Simulation summary

[LaF(OH)(H2O)6]⁺(aq), dodecahedral, S = 0 by B3LYP-D4/C-PCM with 12 explicit outer waters → average La–F bond length 2.418 Å, mean La–OH bond distance 2.493 Å, ⟨r(La–OH2)⟩ 2.681 Å, number of H-bonds donated to outer-shell waters 12, number of H-bonds accepted by the solute from the outer waters 7